gas-phase dissociative electron attachment e⁻ + GeMe3(CF3) → GeMe2(CF3)⁻ + CH3
functional: B2GP-PLYP-D3(BJ)//ωB97X-D3(BJ)
remark: not checked against measurements
thermochemical threshold energy at 0 K: 1.44 eV

gas-phase dissociative ionization e⁻ + tBuF → tBu⁺ + F + 2 e⁻, parent molecule: tert-butyl fluoride
functional: PBE0-D3(BJ)//ωB97X-D3(BJ)
thermochemical threshold energy at 0 K: 11.49 eV

gas-phase ion-pair process e⁻ + Ir(O₂CH)₂ → Ir(O₂CH)⁺ + O₂CH⁻ + e⁻
functional: CCSD(T)//ωB97X-D3(BJ)
remark: not checked against measurements
thermochemical threshold energy at 0 K: 9.71 eV

the gas-phase ion-pair formation e⁻ + FeOCl2 → FeOCl⁺ + Cl⁻ + e⁻
functional: PBE0-D3(BJ)//ωB97X-D3(BJ)
remark: not checked against measurements
thermochemical threshold energy at 0 K: 9.17 eV

gas-phase dissociative ionization e⁻ + In(MeCp)Me → In(MeCp) + CH3⁺ + 2 e⁻
functional: r2SCAN-D4//ωB97X-D3(BJ)
remark: not checked against measurements
thermochemical threshold energy at 0 K: 10.37 eV

electron-impact ion-pair formation from gas-phase YCl₂(NCO) giving YCl(NCO)⁺ and Cl⁻
functional: B2GP-PLYP-D3(BJ)//ωB97X-D3(BJ)
remark: not checked against measurements
thermochemical threshold energy at 0 K: 8.24 eV

NbO₂⁻ formation through loss of neutral OH in DEA to gaseous NbO₂(OH)
functional: r2SCAN-D4//ωB97X-D3(BJ)
remark: not checked against measurements
thermochemical threshold energy at 0 K: 3.18 eV

ionizing electron–ZrCl₄(NH₃) collision producing ZrCl₄ + NH₃⁺ + 2e in the gas phase
functional: r2SCAN-D4//ωB97X-D3(BJ)
remark: not checked against measurements
thermochemical threshold energy at 0 K: 10.84 eV

TiI(g) + e⁻ → Ti⁻(g) + I(g)
functional: B2GP-PLYP-D3(BJ)//ωB97X-D3(BJ)
remark: not checked against measurements; includes a large, rough spin-orbit shift
thermochemical threshold energy at 0 K: 3.04 eV

Br-atom loss on electron ionization of gaseous YBr₂(NH₂) (products: YBr(NH₂)⁺ + Br + 2 e⁻)
functional: ωB97M-V//ωB97X-D3(BJ)
remark: not checked against measurements
thermochemical threshold energy at 0 K: 10.70 eV

gas-phase negative ion formation via e⁻ + SF₆ → SF₅ + F⁻
functional: PBE0-D3(BJ)//ωB97X-D3(BJ)
remark: not checked against measurements
thermochemical threshold energy at 0 K: 0.94 eV

process WO(OH)₂(g) + e⁻ → W(OH)₂(g) + O⁺(g) + 2e⁻
functional: r2SCAN-D4//ωB97X-D3(BJ)
remark: not checked against measurements; a ground state's spin is unsure
thermochemical threshold energy at 0 K: 21.70 eV

gas-phase dissociative ionization e⁻ + InMe(NHMe) → InMe⁺ + NHMe + 2 e⁻
functional: CCSD(T)//ωB97X-D3(BJ)
remark: not checked against measurements
thermochemical threshold energy at 0 K: 8.73 eV

gas-phase dissociative ionization e⁻ + GaMe(NHMe) → GaMe + NHMe⁺ (rearranged) + 2 e⁻
functional: r2SCAN-D4//ωB97X-D3(BJ)
remark: not checked against measurements
thermochemical threshold energy at 0 K: 8.04 eV

neutral Cl loss channel in DEA to gaseous SiCl₂(NH₃) leaving SiCl(NH₃)⁻ as a loosely bound complex
functional: PBE0-D3(BJ)//ωB97X-D3(BJ)
remark: not checked against measurements
thermochemical threshold energy at 0 K: 3.79 eV

process LaOF(g) + e⁻ → LaO(g) + F⁺(g) + 2e⁻
functional: r2SCAN-D4//ωB97X-D3(BJ)
remark: not checked against measurements
thermochemical threshold energy at 0 K: 23.72 eV

electron-impact ion-pair formation from gas-phase TaCl₃ giving TaCl₂⁺ and Cl⁻
functional: ωB97M-V//ωB97X-D3(BJ)
remark: not checked against measurements; a ground state's spin is unsure; spin-contaminated
thermochemical threshold energy at 0 K: 9.10 eV

gas-phase ion-pair formation e⁻ + ZrMeCl3 → ZrCl3⁺ + CH3⁻ + e⁻
functional: r2SCAN-D4//ωB97X-D3(BJ)
remark: not checked against measurements
thermochemical threshold energy at 0 K: 10.75 eV

gas-phase negative ion formation via e⁻ + C₂H₅I → CH₂ICH₂ + H⁻, parent molecule: iodoethane
functional: ωB97M-V//ωB97X-D3(BJ)
remark: not checked against measurements
thermochemical threshold energy at 0 K: 3.31 eV

gas-phase dissociative electron attachment e⁻ + InMe(O2CH) → InMe + O2CH⁻
functional: B2GP-PLYP-D3(BJ)//ωB97X-D3(BJ)
remark: not checked against measurements
thermochemical threshold energy at 0 K: -0.51 eV

gas-phase dissociative electron attachment e⁻ + Me2S2 → CH3SSCH2⁻ + H, parent molecule: dimethyl disulfide
functional: r2SCAN-D4//ωB97X-D3(BJ)
remark: not checked against measurements
thermochemical threshold energy at 0 K: 2.31 eV

the gas-phase dissociative ionization e⁻ + FeCpEt(CO) → FeCp(CO) + C2H5⁺ + 2 e⁻
functional: ωB97M-V//ωB97X-D3(BJ)
remark: not checked against measurements; a ground state's spin is unsure
thermochemical threshold energy at 0 K: 9.69 eV

gas-phase dissociative electron attachment e⁻ + InH3(NCMe) → InH2(NCMe) + H⁻, NCMe: acetonitrile
functional: CCSD(T)//ωB97X-D3(BJ)
remark: not checked against measurements
thermochemical threshold energy at 0 K: 2.43 eV

gas-phase ion-pair formation e⁻ + OiPr → MeCHO⁺ + CH3⁻ + e⁻, parent molecule: isopropoxyl radical
functional: B2GP-PLYP-D3(BJ)//ωB97X-D3(BJ)
remark: not checked against measurements
thermochemical threshold energy at 0 K: 10.38 eV

gas-phase dissociative ionization e⁻ + GaMe(Me-amd) → GaMe⁺ + Me-amd + 2 e⁻, Me-amd: N,N'-dimethylacetamidinato
functional: r2SCAN-D4//ωB97X-D3(BJ)
remark: not checked against measurements
thermochemical threshold energy at 0 K: 10.07 eV

electron-impact ion-pair formation from gas-phase OsOCl₃ giving OsCl₃⁺ and O⁻
functional: r2SCAN-D4//ωB97X-D3(BJ)
remark: not checked against measurements
thermochemical threshold energy at 0 K: 12.51 eV

process PtCl(CO)₂(g) + e⁻ → Pt(CO)₂(g) + Cl⁺(g) + 2e⁻
functional: B2GP-PLYP-D3(BJ)//ωB97X-D3(BJ)
remark: not checked against measurements
thermochemical threshold energy at 0 K: 14.81 eV

Br-atom loss on electron ionization of gaseous SnCl₂Br₂ (products: SnCl₂Br⁺ + Br + 2 e⁻)
functional: B2GP-PLYP-D3(BJ)//ωB97X-D3(BJ)
remark: not checked against measurements
thermochemical threshold energy at 0 K: 11.49 eV

gas-phase dissociative ionization e⁻ + nHexNH2 → CH3CH2CH2CH2CH2CH2NH⁺ (rearranged) + H + 2 e⁻, parent molecule: hexylamine
functional: B2GP-PLYP-D3(BJ)//ωB97X-D3(BJ)
remark: this method's mean absolute error is over its lab check's limit
thermochemical threshold energy at 0 K: 9.23 eV

gas-phase dissociative ionization e⁻ + SiH(OMe) → SiH + OCH3⁺ (rearranged) + 2 e⁻
functional: ωB97M-V//ωB97X-D3(BJ)
remark: not checked against measurements
thermochemical threshold energy at 0 K: 11.84 eV

the gas-phase dissociative electron attachment e⁻ + Si(NEtMe)(OMe)3 → Si(NEtMe)(OMe)2⁻ + OCH3
functional: r2SCAN-D4//ωB97X-D3(BJ)
remark: not checked against measurements
thermochemical threshold energy at 0 K: 3.76 eV

gas-phase dissociative ionization e⁻ + AlCl(OiPr) → Al(OiPr)⁺ + Cl + 2 e⁻
functional: r2SCAN-D4//ωB97X-D3(BJ)
remark: not checked against measurements
thermochemical threshold energy at 0 K: 11.59 eV